Computed values

crystal & space group & observed & theory & formation energy per atom [eV per atom] \\
\hline
ThOsO4F4 & F-43m, no. 216 & - & r2SCAN+rVV10 & -2.41 \\
CaPdZn & Pnma, no. 62 & - & r²SCAN & -0.65 \\
PbCl2 & Fm-3m, no. 225 & PbCl2 (Pnma): formation enthalpy -85.9 kcal/mol (single crystal, 298 K, emf) & r²SCAN & -1.38 \\
Cr2Ta4O13 & C2/m, no. 12 & - & r2SCAN+U & -2.97 \\